Relaxed structures from a DFT study of the step MoCl5 → MoCl4* + Cl* on bare W(110)

They can include metastable forms, forms that only their symmetry keeps from distorting, and reference structures, such as a clean host or a free molecule. Many lattices were held, and may come from another functional. Learned potentials proposed many of the starting structures, and made any amorphous part.

A slab (5 Cl, 1 Mo and 64 W atoms), relaxed in r2SCAN+rVV10 with the first 32 atoms held:
70
Lattice="10.9511 0 0 -3.6504 10.3248 0 0 0 19" pbc="T T F"
W 0.913 1.291 4.75
W 3.65 1.291 4.75
W 6.388 1.291 4.75
W 9.126 1.291 4.75
W 0 3.872 4.75
W 2.738 3.872 4.75
W 5.476 3.872 4.75
W 8.213 3.872 4.75
W -0.913 6.453 4.75
W 1.825 6.453 4.75
W 4.563 6.453 4.75
W 7.301 6.453 4.75
W -1.825 9.034 4.75
W 0.913 9.034 4.75
W 3.65 9.034 4.75
W 6.388 9.034 4.75
W 0 0 6.985
W 2.738 0 6.985
W 5.476 0 6.985
W 8.213 0 6.985
W -0.913 2.581 6.985
W 1.825 2.581 6.985
W 4.563 2.581 6.985
W 7.301 2.581 6.985
W -1.825 5.162 6.985
W 0.913 5.162 6.985
W 3.65 5.162 6.985
W 6.388 5.162 6.985
W -2.738 7.744 6.985
W 0 7.744 6.985
W 2.738 7.744 6.985
W 5.476 7.744 6.985
W 0.908 1.295 9.215
W 3.664 1.297 9.224
W 6.393 1.297 9.192
W 9.131 1.286 9.209
W 0.007 3.875 9.213
W 2.75 3.867 9.226
W 5.477 3.874 9.229
W 8.213 3.877 9.231
W -0.898 6.449 9.206
W 7.306 6.443 9.23
W 1.814 6.46 9.229
W 4.559 6.451 9.212
W -1.832 9.018 9.204
W 0.899 9.028 9.226
W 3.654 9.028 9.217
W 6.38 9.034 9.204
W 8.203 7.74 11.322
W 5.499 0.021 11.358
W 8.262 0.011 11.379
W -0.896 2.558 11.355
W 1.765 2.607 11.388
W 7.331 2.565 11.352
W -1.794 5.145 11.374
W 0.897 5.145 11.359
W 3.657 5.166 11.36
W 6.338 5.2 11.39
W 2.81 7.719 11.386
W 5.516 7.732 11.356
W -0.926 10.305 11.351
W 7.262 10.322 11.39
W 4.557 2.586 11.475
W -0.01 7.725 11.48
Cl 7.634 4.261 13.286
Mo 0.452 10.304 13.427
Cl 1.645 0.815 13.47
Cl 2.902 9.468 13.481
Cl 4.61 2.304 13.978
Cl -0.097 7.994 13.975

A slab (5 Cl, 1 Mo and 64 W atoms), relaxed in rev-vdW-DF2 with the first 32 atoms held:
70
Lattice="10.9511 0 0 -3.6504 10.3248 0 0 0 19" pbc="T T F"
W 0.913 1.291 4.75
W 3.65 1.291 4.75
W 6.388 1.291 4.75
W 9.126 1.291 4.75
W 0 3.872 4.75
W 2.738 3.872 4.75
W 5.476 3.872 4.75
W 8.213 3.872 4.75
W -0.913 6.453 4.75
W 1.825 6.453 4.75
W 4.563 6.453 4.75
W 7.301 6.453 4.75
W -1.825 9.034 4.75
W 0.913 9.034 4.75
W 3.65 9.034 4.75
W 6.388 9.034 4.75
W 0 0 6.985
W 2.738 0 6.985
W 5.476 0 6.985
W 8.213 0 6.985
W -0.913 2.581 6.985
W 1.825 2.581 6.985
W 4.563 2.581 6.985
W 7.301 2.581 6.985
W -1.825 5.162 6.985
W 0.913 5.162 6.985
W 3.65 5.162 6.985
W 6.388 5.162 6.985
W -2.738 7.744 6.985
W 0 7.744 6.985
W 2.738 7.744 6.985
W 5.476 7.744 6.985
W 0.909 1.295 9.222
W 3.664 1.297 9.234
W 6.393 1.297 9.201
W 9.128 1.285 9.219
W 0.007 3.876 9.223
W 2.75 3.868 9.237
W 5.477 3.873 9.239
W 8.213 3.878 9.24
W 7.306 6.442 9.24
W -0.897 6.451 9.216
W 1.814 6.46 9.239
W 4.56 6.451 9.223
W -1.832 9.019 9.212
W 0.898 9.029 9.237
W 3.653 9.028 9.225
W 6.381 9.034 9.214
W 8.203 7.741 11.346
W 5.5 0.019 11.38
W 8.262 0.01 11.395
W -0.893 2.559 11.376
W 1.768 2.609 11.412
W 7.334 2.564 11.376
W -1.796 5.144 11.398
W 0.895 5.147 11.384
W 3.656 5.165 11.387
W 6.333 5.202 11.414
W 2.809 7.718 11.407
W 5.513 7.733 11.381
W -0.929 10.308 11.372
W 7.263 10.322 11.406
W 4.554 2.587 11.492
W -0.006 7.724 11.497
Cl 7.627 4.273 13.321
Cl 1.66 0.821 13.511
Cl 2.876 9.456 13.524
Mo 0.449 10.302 13.468
Cl 4.621 2.301 14.001
Cl -0.131 7.994 13.994

A slab (5 Cl, 1 Mo and 64 W atoms), relaxed in PBEsol with the first 32 atoms held:
70
Lattice="10.9511 0 0 -3.6504 10.3248 0 0 0 19" pbc="T T F"
W 0.913 1.291 4.75
W 3.65 1.291 4.75
W 6.388 1.291 4.75
W 9.126 1.291 4.75
W 0 3.872 4.75
W 2.738 3.872 4.75
W 5.476 3.872 4.75
W 8.213 3.872 4.75
W -0.913 6.453 4.75
W 1.825 6.453 4.75
W 4.563 6.453 4.75
W 7.301 6.453 4.75
W -1.825 9.034 4.75
W 0.913 9.034 4.75
W 3.65 9.034 4.75
W 6.388 9.034 4.75
W 0 0 6.985
W 2.738 0 6.985
W 5.476 0 6.985
W 8.213 0 6.985
W -0.913 2.581 6.985
W 1.825 2.581 6.985
W 4.563 2.581 6.985
W 7.301 2.581 6.985
W -1.825 5.162 6.985
W 0.913 5.162 6.985
W 3.65 5.162 6.985
W 6.388 5.162 6.985
W -2.738 7.744 6.985
W 0 7.744 6.985
W 2.738 7.744 6.985
W 5.476 7.744 6.985
W 0.909 1.294 9.198
W 3.663 1.298 9.207
W 6.393 1.299 9.173
W 9.128 1.286 9.194
W 0.008 3.875 9.199
W 2.75 3.869 9.211
W 5.478 3.873 9.213
W 8.213 3.878 9.213
W 7.307 6.442 9.215
W -0.897 6.45 9.19
W 1.813 6.459 9.214
W 4.558 6.452 9.199
W -1.832 9.016 9.186
W 0.9 9.027 9.211
W 3.654 9.029 9.201
W 6.383 9.034 9.189
W 5.5 0.024 11.323
W 8.269 0.013 11.34
W -0.892 2.558 11.328
W 7.337 2.565 11.325
W -1.795 5.142 11.347
W 0.894 5.144 11.331
W 3.655 5.166 11.331
W 5.515 7.734 11.329
W 8.202 7.742 11.295
W -0.926 10.304 11.313
W 1.765 2.605 11.364
W 4.553 2.586 11.443
W 6.331 5.204 11.36
W -0.006 7.723 11.447
W 2.812 7.721 11.361
W 7.261 10.322 11.354
Cl 7.634 4.266 13.217
Cl 1.689 0.866 13.392
Cl 2.836 9.416 13.412
Mo 0.448 10.303 13.392
Cl 4.618 2.279 13.916
Cl -0.127 8.019 13.908
